| Compound | Case | Method | Remark | Result |
|---|---|---|---|---|
| formation of cyclo[CH(SiI2)CHCHCHCH]* and I* from cyclo[CH(SiI3)CHCHCHCH]* on the NiSi(111) facet with Ni/Si termination | - | harmonic transition-state theory on rev-vdW-DF2 | this method missed its lab check on barriers | 200 °C forward rate constant, log10(k/s⁻¹) 9.1; 300 °C forward rate constant, log10(k/s⁻¹) 9.7; 400 °C forward rate constant, log10(k/s⁻¹) 10.1; log10 of the reverse rate constant in s⁻¹ at 300 °C, per site at unit coverages -3.7; log10 of the reactive sticking coefficient at 300 °C 0.0 |
| Al(Me-amd)(C2H5)* → Al(C2H5)* + Me-amd* on Al/Sc-terminated Al3Sc(111) | Me-amd: N,N'-dimethylacetamidinate | harmonic transition-state theory on optB88-vdW//rev-vdW-DF2 | the same calculation in rev-vdW-DF2 missed its lab check on barriers; DFT didn't follow the whole path | 200 °C forward rate constant, log10(k/s⁻¹) 8.4; 300 °C forward rate constant, log10(k/s⁻¹) 9.0; 400 °C forward rate constant, log10(k/s⁻¹) 9.5; log10 of the reverse rate constant in s⁻¹ at 300 °C, per site at unit coverages 10.0 |
| reaction Ti(CH3CH(CH3)O)(NH3)* → Ti(CH3CH(CH3)O)(NH2)* + H* on N/Ti-terminated TiN(100) | - | harmonic transition-state theory on RPBE//rev-vdW-DF2 | the barrier may be too low, as DFT didn't follow the whole path | 200 °C forward rate constant, log10(k/s⁻¹) 9.8; 300 °C forward rate constant, log10(k/s⁻¹) 10.3; 400 °C forward rate constant, log10(k/s⁻¹) 10.6; log10 of the reverse rate constant in s⁻¹ at 300 °C, per site at unit coverages 3.0 |
| loss of one H atom from adsorbed Si3H8 to the surface, forming SiH3SiH2SiH2* and H*, on Si-terminated CoSi2(111) | - | harmonic transition-state theory on RPBE//rev-vdW-DF2 | an adsorbed state has a lower form, perhaps behind a barrier; the saddle is mainly another motion than the bond's breaking; the reactant is unbound in this method, so this means little | 200 °C forward rate constant, log10(k/s⁻¹) 8.9; 300 °C forward rate constant, log10(k/s⁻¹) 9.6; 400 °C forward rate constant, log10(k/s⁻¹) 10.0 |